Computed values

We ran r²SCAN+D3(BJ)+SOC on the $\mathrm{As_{Si}}$ defect (3-fold site) in Hf$_{3}$Cu$_{4}$Si$_{4}$ in #12 (site fraction 1/12) and found that its density of states within about 0.4 eV of the Fermi level is 0.374 states/eV per atom. When beta-copper monoselenide is calculated with MS-PBEl, the density of states within about 0.4 eV of the Fermi level is 0.419 states/eV per atom. When Ge substituting for Si in Pd2Si in P4/nmm (1 in 8) is calculated with DFT-r2SCAN, the density of states within about 0.4 eV of the Fermi level is 0.172 states/eV per atom. We ran rev-vdW-DF2 on O substituting for Se in 1T-TiSe2 in P-3m1 (1 in 18) and found that its density of states within about 0.4 eV of the Fermi level is 0.338 states/eV per atom.